Calculated properties

r2SCAN+rVV10 gives PbSr3Te4 [No. 123] a net magnetic moment μ of 0.00 Bohr magnetons per atom.